First-principles data

formula & symmetry & case & functional & remark & result \\
\hline
InAlPBi & P3m1 & on the lattice of InAlPSb & DFT-r2SCAN & - & isotropic shear modulus μ (Hill approximation) 27.25 GPa; Hill-averaged Young's modulus 71.81 GPa; elastic modulus C$_{11}$ 107.0 GPa; elastic modulus C$_{12}$ 51.33 GPa; elastic modulus C$_{13}$ 35.96 GPa; elastic modulus C$_{33}$ 130.8 GPa \\
Sc$_{3}$In$_{2}$Ga$_{2}$N$_{7}$ & R3m & - & MACE-MPA-0 (machine-learned potential) & - & isotropic shear modulus μ (Hill approximation) 86.51 GPa; Hill-averaged Young's modulus 223.9 GPa; elastic modulus C$_{11}$ 345.4 GPa; elastic modulus C$_{12}$ 135.4 GPa; elastic modulus C$_{13}$ 87.46 GPa; elastic modulus C$_{33}$ 324.0 GPa \\
V$_{2}$GaGe & P6$_{3}$/mmc & - & PET-OMAD-S (machine-learned potential) & - & isotropic shear modulus μ (Hill approximation) 66.17 GPa; Hill-averaged Young's modulus 168.8 GPa; elastic modulus C$_{11}$ 175.6 GPa; elastic modulus C$_{12}$ 70.39 GPa; elastic modulus C$_{13}$ 117.8 GPa; elastic modulus C$_{33}$ 191.2 GPa \\
Sr$_{2}$ZnO$_{3}$ & P$\bar{3}$m1 & on the lattice of Ca2ZnO3 & DFT (LDA) & - & isotropic shear modulus μ (Hill approximation) 73.75 GPa; Hill-averaged Young's modulus 200.6 GPa; elastic modulus C$_{11}$ 307.2 GPa; elastic modulus C$_{12}$ 206.2 GPa; elastic modulus C$_{13}$ 202.4 GPa \\
Cu$_{2}$AuIn$_{4}$ & C2/m & - & SevenNet-l3i5 (machine-learned potential) & - & isotropic shear modulus μ (Hill approximation) 12.76 GPa; Hill-averaged Young's modulus 35.77 GPa; ν (Hill average) 0.402; longitudinal sound velocity v$_{l}$ (polycrystalline) 3.006 km/s; shear sound speed (polycrystalline) 1.216 km/s; Θ$_{D}$ (elastic) 147.3 K \\
Ti$_{5}$VC$_{6}$ & C2/m & - & SevenNet-0 (machine-learned potential) & - & isotropic shear modulus μ (Hill approximation) 145.9 GPa; Hill-averaged Young's modulus 374.2 GPa; ν (Hill average) 0.282; longitudinal sound velocity v$_{l}$ (polycrystalline) 9.776 km/s; shear sound speed (polycrystalline) 5.387 km/s; Θ$_{D}$ (elastic) 830.5 K \\
Zn3Hg2STe4 & R3m & - & Stillinger-Weber (force field) & - & isotropic shear modulus μ (Hill approximation) 17.23 GPa; Hill-averaged Young's modulus 46.51 GPa; elastic modulus C$_{11}$ 71.33 GPa; elastic modulus C$_{12}$ 39.85 GPa; elastic modulus C$_{13}$ 39.40 GPa; elastic modulus C$_{33}$ 86.94 GPa \\
ZrRuCoAl & F$\bar{4}$3m & - & MACE-MPA-0 (machine-learned potential) & - & isotropic shear modulus μ (Hill approximation) 94.92 GPa; Hill-averaged Young's modulus 242.7 GPa; elastic modulus C$_{11}$ 299.0 GPa; elastic modulus C$_{12}$ 124.1 GPa; elastic modulus C$_{44}$ 100.2 GPa; ν (Hill average) 0.278 \\
Ti$_{2}$MoGe$_{2}$Si$_{4}$ & C222 & - & PET-OMAD-S (machine-learned potential) & - & isotropic shear modulus μ (Hill approximation) 105.3 GPa; Hill-averaged Young's modulus 255.6 GPa; ν (Hill average) 0.213; longitudinal sound velocity v$_{l}$ (polycrystalline) 7.019 km/s; shear sound speed (polycrystalline) 4.238 km/s; Θ$_{D}$ (elastic) 577.0 K \\
Hf$_{4}$InGaN$_{2}$ & P$\bar{6}$m2 & - & PET-OMat-S (machine-learned potential) & - & isotropic shear modulus μ (Hill approximation) 85.83 GPa; Hill-averaged Young's modulus 215.5 GPa; elastic modulus C$_{11}$ 258.8 GPa; elastic modulus C$_{12}$ 82.54 GPa; elastic modulus C$_{13}$ 103.1 GPa; elastic modulus C$_{33}$ 227.8 GPa \\
ZnSnBr$_{6}$ & R$\bar{3}$ & - & DFT-r2SCAN & - & isotropic shear modulus μ (Hill approximation) 14.71 GPa; Hill-averaged Young's modulus 37.39 GPa; elastic modulus C$_{11}$ 40.99 GPa; elastic modulus C$_{12}$ 13.35 GPa; elastic modulus C$_{13}$ 20.23 GPa \\
Li$_{2}$HgGeS$_{2}$Se$_{2}$ & Fmm2 & - & DFT-PBEsol & - & isotropic shear modulus μ (Hill approximation) 15.27 GPa; Hill-averaged Young's modulus 40.54 GPa; ν (Hill average) 0.327; longitudinal sound velocity v$_{l}$ (polycrystalline) 3.553 km/s; shear sound speed (polycrystalline) 1.801 km/s \\
Cs$_{2}$MnBr$_{4}$ & I4/mmm & - & DFT-HSE06 & not the ground state & isotropic shear modulus μ (Hill approximation) 6.95 GPa; Hill-averaged Young's modulus 18.10 GPa; elastic modulus C$_{11}$ 28.77 GPa; elastic modulus C$_{12}$ 7.73 GPa; elastic modulus C$_{13}$ 9.15 GPa; elastic modulus C$_{33}$ 27.82 GPa \\
MoFe$_{4}$Au & F$\bar{4}$3m & - & EAM (force field) & - & isotropic shear modulus μ (Hill approximation) 82.52 GPa; Hill-averaged Young's modulus 217.6 GPa; elastic modulus C$_{11}$ 295.2 GPa; elastic modulus C$_{12}$ 152.6 GPa; elastic modulus C$_{44}$ 90.98 GPa; ν (Hill average) 0.319 \\
K$_{2}$MnFeC$_{6}$N$_{6}$ & Fm$\bar{3}$m & - & SevenNet-0 (machine-learned potential) & - & isotropic shear modulus μ (Hill approximation) 8.72 GPa; Hill-averaged Young's modulus 25.22 GPa; elastic modulus C$_{11}$ 126.0 GPa; elastic modulus C$_{12}$ 55.26 GPa; elastic modulus C$_{44}$ 1.48 GPa; ν (Hill average) 0.447 \\
Li$_{3}$VO$_{4}$ & C2/m & on the lattice of Li3NbO4 & MACE-MPA-0+D3(BJ) (machine-learned potential) & - & isotropic shear modulus μ (Hill approximation) 48.94 GPa; Hill-averaged Young's modulus 118.5 GPa; ν (Hill average) 0.211; longitudinal sound velocity v$_{l}$ (polycrystalline) 6.664 km/s; shear sound speed (polycrystalline) 4.034 km/s; Θ$_{D}$ (elastic) 629.7 K \\